formula & system & functional & remark & NQCC C_Q for ¹⁷O [MHz] \\
\hline
non-crystalline InGaZnO₄ & O atom (bonded to 1 In, 1 Ga and 2 Zn; 2.61 Å from the defect) at an O vacancy holding one H (charge -1; as H on metal; the missing O was bonded to 1 In, 2 Ga and 1 Zn; nearest metals Ga at 2.0 Å, Zn at 2.0 Å, Ga at 2.2 Å, In at 2.4 Å and Zn at 3.3 Å) & HSE06 on r2SCAN geometries & such values missed their lab check; a learned potential made the glass; it may ionize in a larger cell; metals trap two of the electrons, and in HSE06 such forms are almost never as stable as charge +1 & 3.92 \\